formula & symmetry & functional & remark & magnetic moment [μB/atom] \\
\hline
SrBi2O6 & P-31m & r²SCAN+U & - & 0.00 \\
Mn2NiBe3 & P63/mmc & r²SCAN & - & 0.00 \\
BiTi8O7 & Cmmm & r²SCAN & the magnetic order is undecided & 0.06 \\
FeCrF6 & R-3 & HSE & - & 0.25 \\
EuGaBS4 & Ama2 & r²SCAN & the magnetic order is undecided & 1.00 \\
SbSe2I7 & P21/m & r²SCAN+D4 & - & 0.00 \\
HfOCl2F & P42/mmc & r²SCAN & - & 0.20 \\
Ti15N2 & P-1 & r²SCAN & - & 0.00 \\
NaNb(AsO4)2 & C2/m & r²SCAN+rVV10 & - & 0.00 \\
RbPbCl3 & Pnma & r²SCAN+rVV10 & - & 0.00 \\
RuReO4 & P21 & r²SCAN & - & 0.00 \\
LiMnAsO4 & Pc & r²SCAN+U & - & 0.00 \\
Ca4Bi2N & I4/mmm & GGA-PBE & - & 0.00 \\
UO3 & Cmcm & r²SCAN+rVV10 & - & 0.00 \\
MnCuP & P4222 & HSE & - & 0.00 \\
LiCuTa2O6 & R3 & r²SCAN & - & 0.00 \\
Sc2OsPd & Fm-3m & r²SCAN & - & 0.00 \\
Cs2LiIrF6 & Fm-3m & r²SCAN & - & 0.00 \\
Zr2SBr2 & R3m & r²SCAN+rVV10 & - & 0.00 \\
NaYAsBr & P4/mmm & r²SCAN & - & 0.00 \\
TlAcTe2 & P4/mmm & r²SCAN+rVV10 & - & 0.00 \\
HoCu4In & F-43m & r²SCAN & 4f moments left out & 0.00 \\
Cs2(OH)2·H2O & C2 & r²SCAN & - & 0.00 \\
TiRu2Be & Fm-3m & r²SCAN & - & 0.00 \\